- amorphous Si3N4 with 4.3 NH2 and 4.3 NH per nm², reaction N-H* + SiH3Me → N-SiH2Me* + H2 (SiH3Me = methylsilane), 1.16 nm² cell, gas at 10 Pa: transition-state theory on rev-vdW-DF2//r²SCAN+rVV10 (remark: this method missed its lab check on sticking probabilities; its edge-sharing tetrahedra may be unusually reactive; one patch of a glass that a learned potential made; the slab has a lower form) log10 of the net rate per site in s⁻¹, ignoring competing reactions (150 °C) -12.8, log10 of the net rate per site in s⁻¹, ignoring competing reactions (250 °C) -10.5, log10 of the net rate per site in s⁻¹, ignoring competing reactions (350 °C) -8.9, log10 of the net rate per site in s⁻¹, ignoring competing reactions (450 °C) -7.8
- amorphous SiO2 with 4.1 OH per nm², reaction [C4H7O2]* + Ru(EtCp)2 → EtCp* + [C4H7O2]Ru(EtCp) (Ru(EtCp)2 = bis(ethylcyclopentadienyl)ruthenium) at a full inhibitor layer of butanoic acid (bound by nPrCOOH + OH* → C4H7O2* + H2O; 3.4 per nm²), less one molecule per cell,, 1.45 nm² cell, gas at 10 Pa: transition-state theory on ωB97M-V//r²SCAN+rVV10 (remark: not checked against measurements; from a constrained structure, not a true saddle; one patch of a glass that a learned potential made; the slab has a lower form; with estimated vibrations) log10 of the net rate per site in s⁻¹, ignoring competing reactions (150 °C) -42.0, log10 of the net rate per site in s⁻¹, ignoring competing reactions (250 °C) -34.6, log10 of the net rate per site in s⁻¹, ignoring competing reactions (350 °C) -29.6
- bare Ru(0001), reaction HfCp(NMe2)3 → Hf(C5H5)(NMe2)2* + NMe2* (HfCp(NMe2)3 = (cyclopentadienyl)tris(dimethylamido)hafnium) at a full inhibitor layer of butylphosphonic acid (bound by BuPO3H2 → PC4H10O3* + ½ H2; 5.7 per nm²), less one molecule per cell,, 1.57 nm² cell, gas at 10 Pa: transition-state theory on r²SCAN+rVV10 (remark: not checked against measurements; a surface atom is drawn up, over an unknown barrier; from a constrained structure, not a true saddle; its electronic state is in doubt; the final products' energy is unknown; the reference layer relaxed to a lower form; with estimated vibrations) log10 of the net rate per site in s⁻¹, ignoring competing reactions (150 °C) -89.2, log10 of the net rate per site in s⁻¹, ignoring competing reactions (250 °C) -73.5, log10 of the net rate per site in s⁻¹, ignoring competing reactions (350 °C) -62.8
- clean TiN(100) surface, reaction [C4H10O3P]* + Ru(chd)(CO)3 → [C4H10O3P]Ru(chd)(CO)2* + CO (Ru(chd)(CO)3 = tricarbonyl(1,3-cyclohexadiene)ruthenium) at a full inhibitor layer of butylphosphonic acid (bound by BuPO3H2 → PC4H10O3* + ½ H2; 5.6 per nm²), 1.78 nm² periodic slab, gas held at 10 Pa: transition-state theory on r²SCAN+rVV10 (remark: not checked against measurements; from a constrained structure, not a true saddle; its electronic state is in doubt; the final products' energy is unknown; with estimated vibrations) log10 of the net rate per site in s⁻¹, ignoring competing reactions (150 °C) -94.5, log10 of the net rate per site in s⁻¹, ignoring competing reactions (250 °C) -77.0, log10 of the net rate per site in s⁻¹, ignoring competing reactions (350 °C) -65.1
- amorphous Ta<sub>2</sub>O<sub>5</sub> surface with an OH density of 4.7 nm⁻², reaction O-[C4H12NSi]* + MoO2Cl2 → O-MoO2Cl* + [C4H12NSi]Cl at a full inhibitor layer of bis(dimethylamino)dimethylsilane (bound by SiMe2(NMe2)2 + H* → SiC4H12N* + C2H7N; 3.1 per nm²), less one molecule per cell,, 1.27 nm² periodic slab, gas held at 10 Pa: transition-state theory on optB88-vdW//r²SCAN+rVV10 (remark: not checked against measurements; one patch of a glass that a learned potential made; the slab has a lower form; with estimated vibrations) log10 of the net rate per site in s⁻¹, ignoring competing reactions (250 °C) -10.1, log10 of the net rate per site in s⁻¹, ignoring competing reactions (400 °C) -8.1, log10 of the net rate per site in s⁻¹, ignoring competing reactions (550 °C) -6.7
- bare Mo(110), reaction MoCl5 → MoCl4* + Cl* at a full inhibitor layer of aniline (bound by aniline → C6H6N* + ½ H2; 2.6 per nm²), 1.54 nm² cell, gas at 10 Pa: transition-state theory on rev-vdW-DF2//r²SCAN+rVV10 (remark: not checked against measurements; each molecule is taken to wait as the bound ion; from a constrained structure, not a true saddle; the adsorbed precursor is ionized, so this holds only at about one per cell; the inhibitors move aside, over an unknown barrier; the top may be a constrained point on the way into the layer; with estimated vibrations) log10 of the net rate per site in s⁻¹, ignoring competing reactions (250 °C) -8.9, log10 of the net rate per site in s⁻¹, ignoring competing reactions (400 °C) -5.1, log10 of the net rate per site in s⁻¹, ignoring competing reactions (550 °C) -6.3
- native oxide of tungsten, modeled as amorphous WO<sub>3</sub> with 4.1 OH per nm², reaction BuPO3H2 → O2P(OH)Bu* + H* (by O-H scission; BuPO3H2 = butylphosphonic acid), 1.46 nm² periodic slab, gas held at 10 Pa: transition-state theory on r²SCAN+rVV10 (remark: this method missed its lab check on sticking probabilities; a lower path may exist; one patch of a glass that a learned potential made; the product can fall back, so it assumes a further step that takes 1 s; the product is barely a minimum; with estimated vibrations) log10 of the net rate per site in s⁻¹, ignoring competing reactions (150 °C) -6.1, log10 of the net rate per site in s⁻¹, ignoring competing reactions (250 °C) -5.3, log10 of the net rate per site in s⁻¹, ignoring competing reactions (350 °C) -6.8, log10 of the net rate per site in s⁻¹, ignoring competing reactions (450 °C) -8.1
- clean (110) surface of tungsten, reaction [C2H5O]* + Mo(NtBu)2(NMe2)2 → NMe2* + [C2H5O]Mo(NtBu)2(NMe2) (Mo(NtBu)2(NMe2)2 = bis(tert-butylimido)bis(dimethylamido)molybdenum) at a full inhibitor layer of ethanol (bound by EtOH → C2H5O* + ½ H2; 6.7 per nm²), 1.48 nm² periodic slab, gas held at 10 Pa: transition-state theory on r²SCAN+rVV10 (remark: not checked against measurements; a higher saddle may lie on the way; an inhibitor lifts off the surface, over an unknown barrier; from a constrained structure, not a true saddle; the separated products may be too high; with estimated vibrations) log10 of the net rate per site in s⁻¹, ignoring competing reactions (150 °C) -29.5, log10 of the net rate per site in s⁻¹, ignoring competing reactions (250 °C) -25.1, log10 of the net rate per site in s⁻¹, ignoring competing reactions (350 °C) -22.1
- bare Cu(111), reaction Hf(NMe2)4 → Hf(NMe2)3* + NMe2* (Hf(NMe2)4 = tetrakis(dimethylamido)hafnium) at a full inhibitor layer of acetic acid (bound by AcOH → C2H3O2* + ½ H2; 6.7 per nm²), less one molecule per cell,, 1.48 nm² cell, gas at 10 Pa: transition-state theory on rev-vdW-DF2//r²SCAN+rVV10 (remark: not checked against measurements; the inhibitors move aside, over an unknown barrier; the product can fall back, so it assumes a further step that takes 1 s; with estimated vibrations) log10 of the net rate per site in s⁻¹, ignoring competing reactions (150 °C) -18.0, log10 of the net rate per site in s⁻¹, ignoring competing reactions (250 °C) -18.1, log10 of the net rate per site in s⁻¹, ignoring competing reactions (350 °C) -18.2
- aminated m-HfO<sub>2</sub>(001) with 3.8 bridging NH<sub>2</sub>/nm² and 3.8 bridging OH/nm², reaction SiMe3(NMe2) → SiMe3* + NMe2* (SiMe3(NMe2) = (dimethylamino)trimethylsilane), 1.06 nm² periodic slab, gas held at 10 Pa: transition-state theory on optB88-vdW//r²SCAN+rVV10 (remark: r2SCAN+rVV10 missed its lab check on sticking probabilities; the product can fall back, so it assumes a further step that takes 1 s; the slab has a lower form; with estimated vibrations) log10 of the net rate per site in s⁻¹, ignoring competing reactions (150 °C) -18.2, log10 of the net rate per site in s⁻¹, ignoring competing reactions (250 °C) -17.7, log10 of the net rate per site in s⁻¹, ignoring competing reactions (350 °C) -17.4, log10 of the net rate per site in s⁻¹, ignoring competing reactions (450 °C) -17.1
- amorphous Al<sub>2</sub>O<sub>3</sub> surface with an OH density of 7.2 nm⁻², reaction O-[C3H9Si]* + MoO2Cl2 → O-MoOCl2(O[C3H9Si])* at a full inhibitor layer of (dimethylamino)trimethylsilane (bound by SiMe3(NMe2) + H* → SiC3H9* + C2H7N; 2.7 per nm²), 1.11 nm² periodic slab, gas held at 10 Pa: transition-state theory on ωB97M-V//r²SCAN+rVV10 (remark: not checked against measurements; one patch of a glass that a learned potential made; the product can fall back, so it assumes a further step that takes 1 s; the slab has a lower form; with estimated vibrations) log10 of the net rate per site in s⁻¹, ignoring competing reactions (250 °C) -6.5, log10 of the net rate per site in s⁻¹, ignoring competing reactions (400 °C) -5.4, log10 of the net rate per site in s⁻¹, ignoring competing reactions (550 °C) -6.6
- hydroxylated m-ZrO<sub>2</sub>(-111) with 4.5 × 10¹⁴ bridging OH/cm², reaction O-H* + MoOF4 → O-MoF4(OH)*, 1.33 nm² periodic slab, gas held at 10 Pa: transition-state theory on ωB97M-V//r²SCAN+rVV10 (remark: r2SCAN+rVV10 missed its lab check on sticking probabilities; includes a rearrangement of the surface; other bonds change too; the product can fall back, so it assumes a further step that takes 1 s; with estimated vibrations) log10 of the net rate per site in s⁻¹, ignoring competing reactions (150 °C) -8.0, log10 of the net rate per site in s⁻¹, ignoring competing reactions (250 °C) -4.2, log10 of the net rate per site in s⁻¹, ignoring competing reactions (350 °C) -3.1, log10 of the net rate per site in s⁻¹, ignoring competing reactions (450 °C) -2.7